Calculated properties

- gas-phase dissociative ionization e⁻ + SiH2(vinyl) → SiH2⁺ + C2H3 + 2 e⁻: ωB97M-V//ωB97X-D3(BJ) (remark: not checked against measurements) thermodynamic threshold energy at 0 K 12.13 eV
- OH on the Ti-ended clean TiN(111) slab, molecularly adsorbed at 1.08 per nm²: r2SCAN+rVV10 (remark: this method missed its lab check; the slab's magnetism is unchecked; the slab's magnetism is probably much exaggerated; at best metastable, as a reacted form is lower in r2SCAN+rVV10) adsorption energy, negative when adsorption is favourable -5.68 eV
- methylated amorphous SiO2 (a model of SiOCH), with 2.8 Si-CH3 and 1.4 OH per nm², reaction O-[C3H9Si]* + Ru(EtCp)2 → O-Ru(EtCp)* + [C3H9Si]EtCp (Ru(EtCp)2 = bis(ethylcyclopentadienyl)ruthenium) at a full inhibitor layer of hexamethyldisilazane (bound by SiMe3(NHSiMe3) + H* → SiC3H9* + SiC3H11N; 0.7 per nm²), 1.45 nm² cell: optB88-vdW//r2SCAN+rVV10 (remark: not checked against measurements; from a constrained structure, not a true saddle; one patch of a glass that a learned potential made; the slab may have a lower form) transition-state level, with the zero of energy at the separated reactants 3.31 eV, ΔE‡ (from the adsorbed state) 4.28 eV
- initially bare AlN(10-10), after adsorbing 8.6 F per nm², 0.93 nm² cell: HSE06//r2SCAN+rVV10 (remark: a rebuilt layer, which a real surface needn't reach) shift of the vacuum level from the unmodified surface, relative to the potential deep in the slab 1.92 eV
- decomposition of SiH₄* into SiH₃* and H* over the Mo/Si-terminated (110) facet of MoSi₂ in its tetragonal phase: optB88-vdW//rev-vdW-DF2 (remark: the same calculation in rev-vdW-DF2 missed its lab check) barrier height from the adsorbed reactant to the transition state 0.02 eV, E_TS − E(gas-phase reactant) -1.11 eV
- Nb(110) with one Nb atom 2.2 Å below the surface replaced by Sn: r2SCAN+rVV10 on rescaled rev-vdW-DF2 geometries (remark: the same calculation in rev-vdW-DF2 missed its lab check on pure metals) substitutional defect formation energy with chemical potentials from solid α-Sn and solid Nb -0.45 eV, energy of segregation from the corresponding site 4.6 Å deep to this site (negative if favorable) 0.49 eV
- interstitial N₂ molecule in a-InGaZnO of composition In:Ga:Zn = 3:1:1, averaged over sites adjacent to voids, E_F at the CBM, relative to N₂ gas: HSE06 (relaxed in HSE06) (remark: a learned potential made the glass; not checked against measurements; without dispersion) formation energy in charge state 0 1.21 eV
- adsorbate-free Ir (111) facet, Ga atom (bonded to 3 C) of intact adsorbed GaMe3, surface coverage 0.98 nm⁻²: r2SCAN+rVV10 (remark: at best metastable, as a reacted form is lower) shortest Ga–C bond 1.95 Å, d_max(Ga–C) 2.00 Å, height h above the top non-H atom of the adsorbate-free slab 4.2 Å
- clean Si-Co-Si trilayer-terminated CoSi₂(111), Cl atom (in Cl3Ge; bonded to Ge, and to Si of the surface) of reacted GeCl4 (split into Cl3Ge (on Co and Si) and Cl (on Co and Si)), surface coverage 0.91 nm⁻²: RPBE ΔSCF on r2SCAN+rVV10 geometries (remark: not checked against measurements; other products may be lower) Cl 2p3/2 BE shift (after adding the work function of the surface without adsorbates, reference: Cl attached to Ge in GeCl₄ vapor) -2.82 eV
- amorphous In-Ga-O with In:Ga = 3:1, O atom (bonded to 2 In and 1 Ga; 3.13 Å from the defect) at an O vacancy (charge +2; the missing O was bonded to 2 In and 1 Ga; nearest metals In at 2.1 Å, Ga at 2.4 Å, In at 2.8 Å, In at 3.1 Å and In at 3.5 Å): HSE06 on r2SCAN geometries (remark: such values missed their lab check; a learned potential made the glass; includes a lasting rearrangement of the glass) nuclear quadrupole coupling constant C_Q of ¹⁷O 4.66 MHz
- H_i defect in amorphous In-Ga oxide, cation ratio In:Ga = 2:1, charge -1, H bonded to an O whose In neighbours lie at 2.09, 2.32, 2.39 Å, next O at 2.37 Å from the H: r2SCAN meta-GGA (remark: a learned potential made the glass; this method's wavenumbers just missed their lab check) O-H stretching vibration wavenumber without anharmonic correction 3183 cm⁻¹, r(O–H) 0.986 Å, q_Bader(H) 0.46 e
- gaseous Sb(OEt), name: ethoxoantimony: B2GP-PLYP-D3(BJ)//ωB97X-D3(BJ) (remark: not checked against measurements) VIE 7.66 eV, adiabatic ionization energy 7.49 eV, vertical electron affinity 0.95 eV, adiabatic EA 1.08 eV, anion VDE 1.13 eV
- amorphous In-Zn-O with In:Zn = 1:3, In atom (neighbours O at 2.08, 2.13 and 2.13 Å; nearest metal Zn at 2.78 Å; 2.13 Å from the defect) with the most spin in its sphere at an O vacancy holding one H (charge 0; as H on metal; the missing O was bonded to 2 In and 2 Zn; nearest metals Zn at 2.0 Å, In at 2.1 Å, In at 2.4 Å, Zn at 3.0 Å and Zn at 3.1 Å): HSE06 on r2SCAN geometries (remark: a learned potential made the glass; this form is never the stable one in HSE06) atomic s spin population ρ_s in the PAW sphere 0.168 electrons, p-projected spin density integrated over the atomic PAW sphere 0.100 electrons, atomic d spin population ρ_d within the PAW radius 0.000 electrons
- gas-phase ligand-exchange reaction MoF₆ + BH₃ → MoHF₅ + BH₂F: transition-state theory with Eckart tunneling on ωB97M-V//ωB97X-D3(BJ) (remark: not checked against measurements) log₁₀ reaction probability per collision (100 °C, high-pressure limit) -6.8, log₁₀ reaction probability per collision (200 °C, high-pressure limit) -6.1, log₁₀ reaction probability per collision (300 °C, high-pressure limit) -5.6, log₁₀ reaction probability per collision (400 °C, high-pressure limit) -5.2
- gas-phase reaction SbH2(NEt2) → SbH2 + NEt2: ωB97M-V//PBE0-D3(BJ) (remark: not checked against measurements) bond-breaking enthalpy at 298 K 194.2 kJ mol⁻¹, reaction free energy at 298 K and 1 bar 143 kJ mol⁻¹, reaction free energy at 500 K and 1 bar 108 kJ mol⁻¹, reaction free energy at 700 K and 1 bar 75 kJ mol⁻¹
- amorphous phase of InGaZnO₄ (3 K/ps quench), In atom (with a share of the trapped electrons; neighbours O at 2.08, 2.26, 2.27 and 2.49 Å; nearest metal Ga at 2.61 Å; 1.78 Å from the defect) at an O vacancy (charge 0; the missing O was bonded to 1 In, 1 Ga and 1 Zn; nearest metals Ga at 1.5 Å, Zn at 1.8 Å, In at 1.8 Å, In at 3.4 Å and Zn at 3.4 Å): r2SCAN meta-GGA (remark: not checked against measurements; a learned potential made the glass; with the core hole its sign may differ) initial-state contribution to the In 1s binding energy shift from the average over In atoms in the defect-free film 0.36 eV, ΔE_B(In 1s, initial state) with respect to the same site in the defect-free cell 0.38 eV
- amorphous multicomponent oxide with In, Ga and Zn cations in a mole ratio of 1:1:4, O atom (neighbours Ga at 1.92 Å (which has 4 O), Ga at 1.98 Å (4 O), Zn at 2.06 Å (4 O), Zn at 2.09 Å (4 O); 1.46 Å from the defect) at an O vacancy (charge +2; the missing O was bonded to 1 In, 1 Ga and 2 Zn; nearest metals Zn at 1.7 Å, Zn at 2.1 Å, Ga at 2.3 Å, In at 2.7 Å and Zn at 3.1 Å), 1 eV broadening, energies calibrated against the measured ZnO peak: LAK with a full core hole on r2SCAN geometries (remark: not checked against measurements; a learned potential made the glass) O K-edge peak absorption cross section (single peak) 1.48 Mb
- a-SiC:H (42 at.% H, Si₄₀C₄₄H₆₀), reaction Si-H + HF → Si-F + H2 of one molecule with one Si-H bond, for one typical Si–H bond of length 1.51 Å, with Si bound to 1 H and 3 C and the departing H bound to 1 Si: PBE0-D3(BJ) on r2SCAN+rVV10 geometries (remark: not checked against measurements; the glass is a bond-switching model) energy of the pre-reaction complex relative to the gas-phase molecule and the bare glass -0.28 eV
- isolated neutral Cd–Lu diatomic system, lowest state found, positive when the dipole vector (− to +) points toward Lu: scalar-relativistic r2SCAN net electric dipole at a pair distance of 2.6 Å 0.79 D, net electric dipole at a pair distance of 2.8 Å 0.83 D
- 3C-silicon carbide [#216], gallium on the carbon site, q = -1, without phonon-carrier scattering: HSE06 (partly with r2SCAN force constants) + T-matrix and Boltzmann transport (remark: the same calculation in r2SCAN missed its lab check on dopants that give free carriers; the defect's scattering is probably a little low; may not be converged in the phonon mesh) phononic thermal conductivity at room temperature with 1 × 10¹⁷ defects per cubic centimeter 537 W m⁻¹ K⁻¹, lattice thermal conductivity at room temperature for a defect concentration of 1 × 10¹⁸ cm⁻³ 508 W m⁻¹ K⁻¹, lattice thermal conductivity (LTC) with 1 × 10^19 defects/cm^3 at room temperature 398 W m⁻¹ K⁻¹, lattice thermal conductivity (LTC) with 1 × 10^20 defects/cm^3 at room temperature 213 W m⁻¹ K⁻¹
- zinc-blende GeSi, magnesium on the germanium site, ordered approximant, net defect charge -2 e, 1×10²⁶ defects/m³, e-ph scattering omitted: r2SCAN + T-matrix and Boltzmann transport (remark: this method missed its lab check on dopants that give free carriers; the change in the bonds probably reaches beyond the atoms calculated; the real, disordered material conducts heat much less well) lattice contribution to the thermal conductivity at 200 K 71.3 W m⁻¹ K⁻¹, lattice contribution to the thermal conductivity at 400 K 42.6 W m⁻¹ K⁻¹, lattice contribution to the thermal conductivity at 600 K 32.0 W m⁻¹ K⁻¹
- D022 titanium trialuminide, r2SCAN lattice parameters and atomic positions: HSE06 hybrid DFT v_F (Fermi-surface average) 6.82 ×10⁵ m/s
- adsorption structure of CH₄ on bare, non-hydroxylated m-ZrO₂(1̄11), molecularly adsorbed at 0.75 per nm²: r2SCAN+rVV10 adsorption energy, negative when adsorption is favourable -0.29 eV
- the gas-phase dissociative electron attachment e⁻ + MoCl(OEt) → MoCl⁻ + OEt: ωB97M-V//ωB97X-D3(BJ) (remark: not checked against measurements; a ground state's spin is unsure; a structure keeps a stray imaginary mode) thermodynamic threshold energy at 0 K 2.38 eV